Computed values

Compound & Symmetry & Case & Method & Density of states within about 0.2 eV of the Fermi level [states/eV per atom] \\
\hline
OZn$_2$Zr$_3$(001) slab & P4$_1$32, #213 & 3.6 Å thin film & DFT (r2SCAN) & 0.868 \\
Au$_4$RhY$_5$(110) slab & P4/mmm, #123 & 7.5 Å thin film & HISS & 0.592 \\
Au2InSn & - & (100) film, about 8 Å thick ({11-20} on the underlying hexagonal axes), with Ag for the outermost In & BEEF-vdW & 0.364 \\
Ag$_2$BaIn$_4$Rh(11-20) slab & R-3m, #166 & 4.6 Å thin film & DFT (r2SCAN) & 0.593 \\
CsCl-type AuSc(110) slab & - & 14.2 Å thin film & DFT-PBEsol & 0.901 \\
Ru3Ir2Ni & P3m1 & (11-20) surface, 5.4 Å film & DFT (r2SCAN) & 1.555 \\
Te$_2$Ti$_3$ & I4/mmm, #139 & two-dimensional (2D) nanosheet, thickness 1 layer & rVV10 & 1.015 \\
YRuSi & P4/nmm & (100) surface, 6.2 Å film & r2SCAN+SOC & 0.692 \\
Hf2Nb3C2N3 & C2/m & (100) surface, 18.4 Å film & DFT (r2SCAN) & 0.396 \\
IrMgO$_4$(001) slab & P2$_1$/c, #14 & 5.0 Å thin film & DFT (LDA) & 0.893 \\
AlTa$_3$(001) slab & Cmcm, #63 & 4.7 Å thin film & optB88-vdW & 1.240 \\
Cu$_2$RhTi(100) slab & I4/mmm, #139 & 3.6 Å thin film & DFT (r2SCAN) & 0.795 \\